Computed values

RPBE on rescaled r2SCAN geometries run on Ta5N6 in P63/mcm, O migration by the interstitial mechanism (remark: not checked against measurements; the real crystal is probably full of vacancies, unlike this ideal one; a lower path may have been missed) finished: migration barrier for diffusion along [001] (without zero-point energy) = 1.70 eV, migration barrier for diffusion along [001] (with zero-point energy from r2SCAN) = 1.66 eV
r2SCAN+rVV10 on rescaled r2SCAN geometries run on NbN in P-6m2, no. 187, diffusion of interstitial O (remark: not checked against measurements; a lower path may have been missed) finished: migration barrier for diffusion along [001] (without zero-point energy) = 3.39 eV, migration barrier for diffusion along [001] (with zero-point energy from r2SCAN) = 3.35 eV